ωB97M-V/SMD//B3LYP-D4 with no outer waters gives [SiF2(OH)3]- (solvent: water) (trigonal bipyramidal, singlet) a smallest Si–F Wiberg bond index (WBI) of 0.46, a maximum Si–F Wiberg bond index of 0.48 and a Wiberg bond order of the Si–hydroxide bond of 0.69.